Calculated properties

[rigid-ion Morse (force field)] Ba₂SnTiO₆ [#123], under biaxial strain of -2% in the (001) plane: E_strain = 9.130 meV atom⁻¹, avg. in-plane stress (+ = tension) = -5.631 GPa
[LDA] 2H-MoTe2 [P63/mmc], +1.5% uniaxial strain along [11-20]: E_strain = 2.065 meV atom⁻¹, longitudinal stress in uniaxial tension (+) or compression (−) = 1.788 GPa
[rigid-ion Morse (force field)] ordered Ge₀.₂₅Si₀.₇₅O₂ [#12], under biaxial strain of +3% in the (100) plane: E_strain = 27.10 meV atom⁻¹, avg. in-plane stress (+ = tension) = 16.21 GPa
[GFN1-xTB (tight binding)] ordered Hf₀.₁₂₅Ti₀.₈₇₅N [#10], under biaxial strain of -1.5% in the (100) plane: E_strain = 4.747 meV atom⁻¹, avg. in-plane stress (+ = tension) = -6.329 GPa